Simulation summary

Calculations on GeSi₆C [R3m] with AM05 yield an average DOS within approximately ±0.2 eV of the Fermi level of 0.049 states/eV per atom.

Calculations on Cs₂RbTlPd₂S₄ [Cm] with r²SCAN yield a unit-cell parameter a of 10.69 Å, a cell length b of 7.683 Å, a unit cell dimension c of 7.345 Å, a crystal density of 5.266 g/cm3, an average nearest-neighbor distance ⟨dNN⟩ of 2.765 Å and a ∠(a, c) of the conventional cell of 110.3 degrees.